Calculated properties

Q: What does hybrid DFT (HSE06) give for a silicon–oxygen divacancy in sinoite (Si2N2O) (most favourable atomic arrangement for each defect charge) (remark: the spin is unsure; the supercell may bias an open shell's anisotropy; not checked against measurements)?
A: The ΔEf (q = 0) at a hydrostatic volume change ΔV/V0 = -1.5% is 25 meV, the ΔEf (q = 0) at a hydrostatic volume change ΔV/V0 = +1.5% is -55 meV, the ΔE_form (-2% biaxial strain, (001) plane, q = 0) is -116 meV, the ΔE_form (+2% biaxial strain, (001) plane, q = 0) is -220 meV, the ΔEf (q = 0) at -1% strain under uniaxial stress along [100] is -29 meV and the ΔEf (q = 0) at +1% strain under uniaxial stress along [100] is -1 meV.

Q: What does PBEsol ΔSCF on r²SCAN+rVV10 geometries give for an N atom (bonded to C and Mo, and to 2 Ru of the surface) of intact adsorbed Mo(NtBu)2(NMe2)2 on pristine Ru(0001) (0.63 nm⁻² coverage) (remark: its lab check passed, but had no case like this; partly dissociated, with a bond stretched by over 18%)?
A: The N 1s core-level binding energy (CLBE, Fermi-level reference, aligned to one measured peak) is 397.38 eV.

Task: estimate the DFT (r2SCAN) result for an In atom (bonded to 5 O; 3.90 Å from the defect) at an O vacancy with one H 2.3 Å away (charge -1; as H on metal; the missing O was bonded to 1 In, 1 Ga and 1 Zn; the metals nearest to the vacant site are Ga at 1.6 Å, In at 1.8 Å, Zn at 2.6 Å, Zn at 2.9 Å and Ga at 3.4 Å) in amorphous In-Ga-Zn oxide (In:Ga:Zn = 2:1:1) (remark: not checked against measurements; a learned potential made the glass; metals trap two of the electrons, and in HSE06 such forms are almost never as stable as charge +1; without the cell's charged background, about 0.2 eV higher per unit of positive charge; with the core hole its sign may differ).
Answer: initial-state In 1s binding energy relative to the average for indium in the defect-free film -0.11 eV and In 1s binding energy shift in the initial-state approximation, relative to the same atom without the defect -0.11 eV

Task: estimate the RPBE result for SiC (F-43m) (pure shear stress on the (001) plane in the [100] direction).
Answer: shear stress based on instantaneous area at a shear strain γ of 21% 43.4 GPa, shear stress based on instantaneous area at a shear strain γ of 24.5% 48.2 GPa, shear stress based on instantaneous area at a shear strain γ of 28% 52.0 GPa, shear stress based on instantaneous area at a shear strain γ of 31.5% 55.5 GPa, shear stress based on instantaneous area at a shear strain γ of 35% 58.6 GPa and shear stress based on instantaneous area at a shear strain γ of 35.9% 59.4 GPa

Task: estimate the PBEsol on HSE06 geometries result for Re on the Ga site in wurtzite GaN (P63mc) (charge +2, spin 1, about C3v symmetry, nucleus: Re with 4 N at 1.91 to 1.94 Å, part of the defect and with the most spin).
Answer: Voronoi spin population of the atom 1.234 electrons

Task: estimate the hybrid DFT (HSE06) result for the Cu interstitial complexed with Y on the Hf site in monoclinic HfO2 (P21/c) (charge +1, spin 1/2, about C1 symmetry, nucleus: Cu with 4 O at 1.90 to 1.92 Å and 2 Hf at 2.55 Å, part of the defect and with the most spin) (remark: not checked against measurements).
Answer: nuclear quadrupole coupling constant e²qQ/h of ⁶³Cu 16.1 MHz and nuclear quadrupole coupling asymmetry η 0.27

Task: estimate the LC-ωPBE-D3(BJ)/SMD//B3LYP-D4 result for B–N bond breaking in the BN model cluster B(NH2)2–NHB(NH2)2 by H3O⁺ acid hydrolysis in water (3 extra explicit H2O, [etchant] = 1 M, associative pathway) (remark: this method missed its lab check).
Answer: Gibbs free energy of the reactant complex relative to the separated reactants at 25 °C -4.9 kJ/mol, Gibbs free energy of the first transition state (B-O bond formation) relative to the separated reactants at 25 °C 23.8 kJ/mol, Gibbs free energy of the first intermediate (adduct) relative to the separated reactants at 25 °C 7.1 kJ/mol, TS2 free energy referenced to the free reactants (H-transfer step, T = 25 °C) 7.7 kJ/mol, G(INT2, adduct) − G(separated reactants) at 25 °C -28.4 kJ/mol and ΔG‡ for H transfer via TS3 measured from the separated reactants at 25 °C -27.2 kJ/mol

Task: estimate the ωB97M-V//r²SCAN+rVV10 result for the etch step *AlCl2 + Cl2(g) → *AlCl2-Cl + Cl (on 1 Al and 1 N), where Cl is shared with Al (Cl2 splitting its Cl-Cl bond; once the site has reacted with 2 Cl2) on AlN (10-10) surface, no adsorbates (0.93 nm^2 surface supercell) (remark: not checked against measurements; a barrierless path may exist; a higher saddle may lie on the way; a lower path may exist; the saddle covers only a later part of the step).
Answer: activation energy from the initial state 0.13 eV and TS energy relative to separated reactants -3.20 eV

Q: What does r²SCAN+rVV10 give for monoclinic (P21/c) ZrO2 with N on 3.12% of the anion sites and F on 3.12% of the anion sites (no applied stress or strain, modeled with a Zr32O60N2F2 cell)?
A: The Q_Bader(N), mean is -1.70 e.

Q: What does binary-encounter-Bethe (BEB) theory on G0W0 levels//ωB97X-D3(BJ) give for gaseous Ga(OMe)3 (name: trimethoxogallium) (remark: not checked against measurements)?
A: The total electron ionization cross section at 12 eV is 0.432 Å², the total electron ionization cross section at 15 eV is 1.79 Å², the total electron ionization cross section at 20 eV is 5.26 Å², the total electron ionization cross section at 30 eV is 10.6 Å², the total electron ionization cross section at 50 eV is 15.6 Å² and the total electron ionization cross section at 70 eV is 17.0 Å².

Task: estimate the r²SCAN+rVV10 result for the etch step (*N)2(*NH)Zr(NH2) + HF(g) + H2O(g) → (*N)2(*NH)ZrF + H2O(g) + NH3(g) (HF replacing NH2, with H2O as the proton's relay; Zr in place of the reacting Si atom; the site also has a dative bond to *NH) on (0001) surface of β-Si3N4 terminated by NH2 (6.0 nm⁻²) and NH (6.0 nm⁻²) (supercell cross-section 1.50 nm²) (remark: not checked against measurements; a proton is already shared or passed in the adsorbed state).
Answer: co-adsorption energy of the two reactant molecules (negative if bound) -1.53 eV

Task: estimate the DFT (PBEsol) result for rock salt GaN with Li on 4.17% of the cation sites and Si on 8.33% of the cation sites (stress-free, one quasi-random Ga42Si4Li2N48 cell) (remark: the same calculation in r2SCAN+rVV10 missed its lab check).
Answer: relative energy with respect to the wurtzite phase 776.1 meV per formula unit

Q: What does DD-PBE0 on HSE06 geometries give for N on the O site complexed with N on the O site in cubic Y2O3 (charge -1, spin 1/2, about C2 symmetry, nucleus: Y with 2 N at 2.25 to 2.26 Å and 4 O at 2.30 to 2.35 Å, 2.25 Å from the atom with the most spin) (remark: this charge is never the stable one; the isotropic part lacks core polarization)?
A: The isotropic HFCC of ⁸⁹Y is 13.3 MHz and the anisotropic ⁸⁹Y hyperfine parameter b (A∥ = a + 2b) is 0.17 MHz.

Q: What does r²SCAN with HSE06 band edges give for Fe on the Si site in HfSiO4 (I41/amd) (remark: a further charge may be stable; a charge may not be stable; the carriers may be the host's own; this method missed its lab check)?
A: The minimum stable charge state is -3 e.

Task: estimate the r²SCAN+rVV10 result for the band of the Si-O stretch of OH bonded to Si (mixed with the motion of the slab's own bonds; the lower in wavenumber of 2 such; one mode per cell) at the reacting site before the step O-HfCl3* + N2H4 → O-HfCl2(NHNH2)* + HCl (earlier: HfCl4 binds at O-H and loses Cl as HCl) on α-cristobalite SiO2(101) with 4.9 single silanols per nm² (1.6 nm² cell) (remark: not checked against measurements).
Answer: infrared intensity per cell for polarization perpendicular to the surface 38 km/mol

Q: What does hybrid DFT (HSE06) give for a vacancy on the O sublattice complexed with Si on the Hf site in HfZrO4 (hafnium zirconium oxide) (Pc) (polar orthorhombic phase, Hf and Zr in alternate (001) planes, charge +1, spin 1/2, on the O site with 2 Hf and 2 Zr at a mean 2.19 Å, about C1 symmetry, nucleus: Zr with 6 O at 2.04 to 2.26 Å, 3.49 Å from the atom with the most spin) (remark: hardly checked against measurements for such a metal; this charge is never the stable one; the orbital term is left out, and may be large; the isotropic part lacks core polarization)?
A: The axial hyperfine parameter b of ⁹¹Zr (defined by A∥ = a + 2b) is -13.2 MHz.

Task: estimate the DFT (r2SCAN) result for sp²-bonded amorphous BN with a single Al interstitial (averaged over the lowest-energy site in each cell) (remark: not checked against measurements; the glass is a bond-switching model; charge or spin leaves the guest in some cells; an electronic state is unsure; a charge between them is left out, as it didn't stay on the guest; inside a band).
Answer: transition level (+3/+1) above Ev -0.83 eV

Q: What does r²SCAN + T-matrix and Boltzmann transport give for Cr on the Mg site in MgO (magnesium oxide) (Fm-3m) (neutral defect with 4 unpaired electrons, concentration 1 × 10²⁰ cm⁻³) (remark: this method missed its lab check; leaves out scattering by the defect's spin or reorientation; may not be converged in the phonon mesh)?
A: The LTC at 300 K with the defect modelled solely by its mass difference ΔM is 47.5 W/(m K) and the lattice thermal conductivity at 300 K with defect scattering from force-constant changes only is 45.9 W/(m K).

Q: What does DFT (r2SCAN) give for TiSi2 (titanium silicide) (Cmcm) (C49 structure with a < c < b, stretched along [001] under uniaxial stress)?
A: The lateral strain ε_lat normal to the plane containing the load axis and [100] at 1% longitudinal tensile strain is -0.2 %, the lateral strain ε_lat normal to the plane containing the load axis and [100] at 2.5% longitudinal tensile strain is -0.5 %, the lateral strain ε_lat normal to the plane containing the load axis and [100] at 5% longitudinal tensile strain is -1.0 %, the lateral strain ε_lat normal to the plane containing the load axis and [100] at 7.5% longitudinal tensile strain is -1.2 %, the lateral strain ε_lat normal to the plane containing the load axis and [100] at 10% longitudinal tensile strain is -1.6 % and the lateral strain ε_lat normal to the plane containing the load axis and [100] at 12.5% longitudinal tensile strain is -1.9 %.

Task: estimate the RPBE at r²SCAN's lattice result for Zn on the Al site complexed with C on the Al site in sapphire (Al2O3) (charge +1, C1 symmetry, local vibrational mode: the highest of 3, mainly a stretch of O-C) (remark: its lab check passed, but had no case like this).
Answer: ν_harm 1422 1/cm

Q: What does binary-encounter-Bethe (BEB) theory on G0W0 levels//ωB97X-D3(BJ) give for gaseous SiF3(dmae) (name: (2-dimethylaminoethoxy)trifluorosilane) (remark: not checked against measurements)?
A: The total electron ionization cross section at 12 eV is 0.115 Å², the total electron ionization cross section at 15 eV is 0.960 Å², the total electron ionization cross section at 20 eV is 4.46 Å², the total electron ionization cross section at 30 eV is 10.9 Å², the total electron ionization cross section at 50 eV is 17.3 Å² and the total electron ionization cross section at 70 eV is 19.4 Å².

Task: estimate the ωB97X-D3(BJ) result for gas-phase ligand exchange between WH2Br3 and AlH3 to form WH3Br2 and AlH2Br.
Answer: r(W–Br) of the reacting bond in the first reactant 2.41 Å, Mayer bond order of the first reactant's reacting tungsten–bromine bond 1.13, Hirshfeld charge q_W in reactant 1 0.35 e, Al–H bond length (reacting bond, second reactant) 1.59 Å, Al–H Mayer bond order in the second reactant (reacting bond) 0.95 and Hirshfeld partial charge on the Al atom of the second reactant 0.49 e

Q: What does transition-state theory on RPBE//r²SCAN+rVV10 give for the reaction Ga(CH3)3(g) → Ga(CH3)2* + CH3* (dissociative adsorption; Ga(CH3)2 goes to the N atom and CH3 to the Ga atom) at two bonded surface atoms (bare Ga and bare N) on clean (10-10) face of In0.25Ga0.75N (periodic surface cell, 1.39 nm²) (remark: r2SCAN+rVV10 missed its lab check on barriers; a barrierless path may exist; one random arrangement of the alloy; the saddle may be that of another motion)?
A: The base-10 logarithm of the per-site rate (s⁻¹, per free site) of barrier crossing from the gas at 1 Torr and 1100 °C is 0.4.

Task: estimate the rev-vdW-DF2 result for the loss of one H atom from adsorbed Ir(CH2CHCH2)3 to the Ir(111) surface, leaving Ir(CH2CHCH2)2(CH2CHCH)* and H*, at a CO precoverage of 5.6 per nm² (cell cross-section 1.61 nm^2) (remark: the barrier may be too high, as the path starts above the reactants' lowest state).
Answer: d(C–H) at the transition state for the bond being cleaved 1.48 Å, imaginary frequency of the transition state (magnitude, rigid slab) 600 1/cm, q_ads(TS), net Bader charge 0.22 e and ZPVE correction to the forward barrier height -0.19 eV

Q: What does DFT (r2SCAN) give for an O atom (bonded to 1 In and 2 Ga; 3.48 Å from the defect) at interstitial H (charge +1; as a hydroxyl; nearest metals Zn at 2.4 Å, In at 2.6 Å, Zn at 2.8 Å, Ga at 3.2 Å and Ga at 3.4 Å) in amorphous In-Ga-Zn oxide (In:Ga:Zn = 3:2:1) (remark: such values missed their lab check; a learned potential made the glass)?
A: The ¹⁷O NMR quadrupolar coupling parameter C_Q is 6.18 MHz and the asymmetry parameter of the nuclear quadrupole interaction is 0.40.

Task: estimate the r²SCAN molecular dynamics result for the recoil ejection of Si from the surface of Si(111), with one H on each top Si atom, then modified (added HF: 1.7 per nm²) (kick along the outward normal to the Si atom and not to its ligands, which has 1 Si-Si, 2 Si-F and 1 Si-H bonds to the surface or its ligands and lies 0.65 Å below the highest atom, 1.15 nm² cell at 0 K) (remark: this method missed its lab check on differences between elements' cohesive energies; may be off, as the trajectory didn't conserve energy well; it passes close to another atom).
Answer: Eth (Si ejected as SiHF2) 5.08 eV

Q: What does DFT (r2SCAN) give for B bound to the Si vacancy in Mo3Si (molybdenum silicide) (Pm-3n) (nearest neighbors of B: 12 Mo)?
A: The energy quantum of the softest of the three localised boron vibrations with the host held fixed is 30 meV, the second-lowest of the three local vibrational mode energies of B (host atoms fixed) is 30 meV and the energy of the highest of the three local vibrational modes of B in a frozen host lattice is 30 meV.

Task: estimate the r²SCAN+rVV10 with HSE06 band edges result for Nb on the Sb site in BiSbTe3 (P2/m) (ordered alloy) (remark: a charge may not be stable; a further charge may be stable; this method missed its lab check).
Answer: most positive stable charge 2 e and minimum stable charge state -1 e

Task: estimate the r²SCAN+rVV10 result for perovskite SrZrO3 with 1 Sc for Zr and 1 Ta for Zr in 8 formula units (lowest arrangement found, stress-free, space group P-1) (remark: not checked against measurements).
Answer: fraction of O character at the top of the valence band 0.94, Zr weight at the conduction band minimum (CBM) 0.47, Ta weight at the conduction band minimum (CBM) 0.40 and O weight at the conduction band minimum (CBM) 0.08

Task: estimate the r²SCAN with HSE06 band edges result for the Cr interstitial in GaAl3P4 (gallium aluminum phosphide) (P-43m) (ordered alloy) (remark: a lower state may be missing; less sure for a partly filled d or f shell).
Answer: donor level (+1/0) above Ev 2.24 eV and donor level (+1/0) below Ec 0.06 eV

Task: estimate the G0W0@ωB97X-D3(BJ)//ωB97X-D3(BJ) result for gaseous WF6(NMe3) (name: hexafluoro(trimethylamine)tungsten) (remark: not checked against measurements).
Answer: negative of the energy of occupied level 1 relative to vacuum, counted from the highest, degenerate levels grouped 11.6 eV, negative of the energy of occupied level 2 relative to vacuum, counted from the highest, degenerate levels grouped 13.7 eV, negative of the energy of occupied level 3 relative to vacuum, counted from the highest, degenerate levels grouped 13.8 eV, negative of the energy of occupied level 4 relative to vacuum, counted from the highest, degenerate levels grouped 14.1 eV, negative of the energy of occupied level 5 relative to vacuum, counted from the highest, degenerate levels grouped 14.1 eV and negative of the energy of occupied level 6 relative to vacuum, counted from the highest, degenerate levels grouped 14.4 eV

Q: What does harmonic transition-state theory on rev-vdW-DF2 give for the reaction Rh(C2H4)2(Cp)* → Rh(C2H4)2* + (Cp)* on Rh(211) precovered with 11.2 H per nm² (1.78 nm² cell) (remark: this method missed its lab check on clean surfaces' barriers; an adsorbate's ring lies on the surface, and has nearly left its metal; an adsorbed state may be short-lived; no saddle, as the path falls straight to the products; may be too fast, as any rise to the separated fragments isn't counted)?
A: The log10 of the forward rate constant in s⁻¹ at 200 °C is 11.8, the log10 of the forward rate constant in s⁻¹ at 300 °C is 12.1 and the log10 of the forward rate constant in s⁻¹ at 400 °C is 12.3.